Calculated properties

At the PBEsol level, HfTi$_2$SiC$_4$ (P3m1, no. 156) shows an atomic volume of 12.8 Å³ per atom. According to LDA, KCa$_2$InI$_6$ (R3, no. 146) has an atomic volume of 39.7 Å³ per atom. At the LDA level, HfAl2 (P6/mmm) shows an atomic volume of 16.8 Å³ per atom. At the PET-OMat-S (machine-learned potential) level, Ca$_2$Se$_3$ (I4$_1$md, no. 109) shows an atomic volume of 25.3 Å³ per atom. At the HSE03+SOC level, Ta$_2$W$_2$Cu (C2/m, no. 12) shows an atomic volume of 16.2 Å³ per atom. At the PBEsol level, In$_3$AsO$_4$ (P6$_3$, no. 173) shows an atomic volume of 18.9 Å³ per atom. At the rev-vdW-DF2 level, TiNbSi$_2$As$_2$ (P4mm, no. 99) shows an atomic volume of 16.1 Å³ per atom. According to PET-MAD-S 1.6 (machine-learned potential), Pd$_9$AlIn$_2$ (Immm, no. 71) has an atomic volume of 15.5 Å³ per atom. According to HSE06, GaB$_2$P$_3$ (P3m1, no. 156) (biaxial ε$_∥$ = -1.6%, (0001) plane) has an atomic volume of 13.8 Å³ per atom. At the MS0 level, BaZn$_2$O$_3$ (Immm, no. 71) shows an atomic volume of 13.4 Å³ per atom. According to PBEsol, Ag$_6$SbAsO$_8$ (P23, no. 195) has an atomic volume of 14.6 Å³ per atom. According to PBEsol, MgCN$_2$ (magnesium carbodiimide) (C2/m, no. 12) has an atomic volume of 10.8 Å³ per atom. At the PBEsol level, MgZn$_2$In$_2$Se$_6$ (P1, no. 1) (biaxial ε$_∥$ = -2%, (100) plane) shows an atomic volume of 25.2 Å³ per atom. At the MACE-MPA-0 (machine-learned potential) level, WPd$_2$Ag (P4/mmm, no. 123) (biaxial ε$_∥$ = -0.75%, (001) plane) shows an atomic volume of 15.9 Å³ per atom. According to PBEsol, Rb$_2$HfBr$_6$ (Fm$\bar{3}$m, no. 225) has an atomic volume of 33.1 Å³ per atom. At the optPBE-vdW level, Al$_2$PAs (P$\bar{4}$m2, no. 115) (+1.2% axial strain in the [001] direction) shows an atomic volume of 22.4 Å³ per atom.